Computed values

crystal & space group & system & functional & density of states within about 0.4 eV of the Fermi level [states/eV per atom] \\
\hline
NbMoGe4 & Pmc21 & Sn substituting for Ge (site 1 of 4), 12.5% Sn & r²SCAN & 0.378 \\